{"compound": "Mg₂SbH", "space_group": "P4/nmm", "method": "HSE06", "mean density of states in a window of roughly ±0.2 eV centred on EF [states/eV per atom]": 0.038}
{"compound": "KRb3Pd2H4", "space_group": "Amm2", "system": "-0.8% uniaxial strain along [010]", "method": "DD-RSH-CAM", "theoretical Eg (direct) [eV]": 2.650}
{"compound": "ZnSnSeTe", "space_group": "Pmn2₁", "method": "HSE06", "theoretical Eg (direct) [eV]": 1.361}
{"compound": "AgIn2SnBi", "space_group": "P3m1", "method": "HSE06", "E_f [eV/atom]": 0.1}
{"compound": "PdCo₃C", "space_group": "Pm3̄m", "method": "HSE06", "theoretical energy gap [eV]": 0.0}
{"compound": "GaNaFr₂Cl₅F", "space_group": "I4mm", "method": "HSE06+BSE", "binding energy of the first direct exciton [eV]": 0.926, "excitation energy of the lowest-lying bright excitonic state [eV]": 3.537, "index of refraction n at a wavelength of 589 nm accounting for electron-hole attraction": 1.871}
{"compound": "ScCaAs", "space_group": "P4/nmm", "method": "HSE06", "K0 [GPa]": 59}
{"compound": "AgSrSeCl", "space_group": "P4/nmm", "method": "MS2", "theoretical energy gap [eV]": 1.4}
{"compound": "AlSb", "method": "r²SCAN", "average κL at 300 K [W/(m·K)]": 62.56, "average lattice thermal conductivity of the isotopically pure crystal at 300 K [W/(m·K)]": 66.14, "experiment": "thermal conductivity = 0.59 W/(cm K), or 59 W/(m K) (298 K)"}
{"compound": "SnAg₂GeBr₆", "space_group": "R3", "system": "under uniaxial strain of -4.5% in the [0001] direction, other dimensions fixed", "method": "DD-r2SCANH", "theoretical Eg (direct) [eV]": 4.282}
{"compound": "In₄BSb₅", "space_group": "Imm2", "method": "r²SCAN", "E_f [eV/atom]": 0.0}
{"compound": "Ti₂Zr₂GeSi", "space_group": "P4mm", "system": "(001) biaxial strain, ε = -1%", "method": "HSE06", "theoretical energy gap [eV]": 0.0}